{"compound": "ZrCl₂I₂", "space_group": "P2/c", "system": "neutral Cl vacancy defect (Vac_Cl), simulation box of 30 atoms", "method": "N12", "net spin moment of the cell [μB]": 1, "largest spin moment on one atom [μB]": 0.426}
{"compound": "Sr₂TaTiNi₂As₄", "space_group": "C222", "method": "PBEsol", "volume [Å³/atom]": 20}
{"compound": "Sc₂Co₃Si", "space_group": "P6₃/mmc", "system": "neutral Co-on-Sc antisite (Co_Sc), simulation box of 36 atoms", "method": "PBEsol", "density of states within about 0.4 eV of the Fermi level [states/eV per atom]": 1.061, "spin polarisation near the Fermi level [%]": -13.56, "net spin moment of the cell [μB]": 3.564, "largest spin moment on one atom [μB]": 1.341}
{"compound": "Ga₄Al₃As₇", "space_group": "P1", "method": "DD-r²SCANH", "calculated widest gap near the Fermi level [eV]": 2.205, "calculated gap between filled and empty levels [eV]": 2.205}
{"compound": "K₂H₂VOF₅", "space_group": "C2/c", "system": "Pb substitutional on vanadium (Pb_V), substitution level 1/4", "method": "r²SCAN", "substitution energy [eV]": 4.0}
{"compound": "(110) Fe₅PtPd₃Ni surface", "space_group": "P4mm", "system": "film 7.5 angstroms in thickness", "method": "HSE06", "calculated band gap [eV]": 0.0}
{"compound": "La₅AgZn₄", "system": "film with its surfaces parallel to the (110) planes, around 8 angstroms thick, outermost silver swapped out for gold", "method": "SOGGA", "work function [eV]": 3.1}
{"compound": "CoAl₂", "space_group": "P4/mmm", "system": "Cd substitutional on Al (Cd_Al), substitution level 1/16", "method": "PBEsol", "substitution energy [eV]": 1.1}
{"compound": "Ba₂MgSn₂", "space_group": "C2/m", "method": "OFR2", "remark": "doubtful: it includes the strain energy of another functional's geometry", "formation energy [eV/atom]": -0.7}
{"compound": "HfFePtAl", "space_group": "F-43m", "system": "(110) surface, 6.6 Å film", "method": "HSE06", "spin polarisation near the Fermi level [%]": -16.19, "largest spin moment on one atom [μB]": 2.785}
{"compound": "AlB2-type magnesium diboride", "system": "Co substitutional on Mg (Co_Mg), substitution level 1/8", "method": "PBEsol", "density of states within about 0.4 eV of the Fermi level [states/eV per atom]": 0.236}
{"compound": "In4P2AsSb", "space_group": "P3m1", "system": "(11-20) surface, 6.4 Å film", "method": "HISS", "calculated band gap [eV]": 1.6}
{"compound": "(001) rock-salt sodium hydride surface", "system": "film 7.2 angstroms in thickness", "method": "PBEsol", "electron affinity [eV]": 0.9}
{"compound": "GaAl3N3Sb", "space_group": "P3m1", "method": "LDA", "remark": "doubtful: it includes the strain energy of another functional's geometry", "formation energy [eV/atom]": -1.1}
{"compound": "Sr₂ZnO₂I₂", "system": "two-dimensional crystal", "method": "r²SCAN", "ionization energy [eV]": 5.5}
{"compound": "Co3Pd2Ni3", "space_group": "P3m1", "method": "MGGAC", "density of states within about 0.4 eV of the Fermi level [states/eV per atom]": 0.990, "spin polarisation near the Fermi level [%]": -70.10, "largest spin moment on one atom [μB]": 2.054}
{"compound": "AuSnSb", "space_group": "R3", "system": "Pt substituting for Au (site 1 of 3), 1 in 12", "method": "HISS", "density of states within about 0.4 eV of the Fermi level [states/eV per atom]": 0.376}
{"compound": "SrCuO₂", "system": "film with its surfaces parallel to the (100) planes, around 9 angstroms thick, outermost copper swapped out for zinc", "method": "PBEsol", "mean distance to the nearest neighbour [Å]": 2.019, "height between the outermost atoms [Å]": 7.785, "distance from a replaced site to the nearest atom of the rest of the film [Å]": 1.954}
{"compound": "TiWRu₃Co₃", "space_group": "P-4m2", "system": "Zr substitutional on Ti (Zr_Ti), substitution level 1/4", "method": "HSE06", "density of states within about 0.4 eV of the Fermi level [states/eV per atom]": 0.647}
{"compound": "Li₆AsSb", "space_group": "P-6m2", "system": "neutral O interstitial defect (Oᵢ), simulation box of 24 atoms", "method": "HSE06", "calculated widest gap near the Fermi level [eV]": 1.185, "calculated gap between filled and empty levels [eV]": 1.185}
{"compound": "BeAl₆P₂As₅", "space_group": "C2", "system": "distant dopant pair", "method": "r²SCAN+D3(BJ)", "remark": "doubtful: it includes the strain energy of another functional's geometry", "interaction energy of the pair (negative for attraction) [eV]": -0.176}
{"compound": "dimagnesium tricarbide (Mg₂C₃)", "space_group": "C2/m", "system": "(100) slab, film 14.0 angstroms in thickness", "method": "PBEsol", "ionization energy [eV]": 4.1}
{"compound": "Y₂CuSe", "space_group": "P2₁/m", "method": "HISS", "density of states within about 0.4 eV of the Fermi level [states/eV per atom]": 0.448}
{"compound": "Nb₅Fe₄Si₄", "space_group": "I4/m", "system": "neutral Nb-on-Fe antisite (Nb_Fe), simulation box of 26 atoms", "method": "TM", "density of states within about 0.4 eV of the Fermi level [states/eV per atom]": 0.648}